Calculated properties

According to r2SCAN meta-GGA, ScTa2Mo2Co10Zn5 (I4/mmm, No. 139) has a formation energy of -0.12 eV per atom.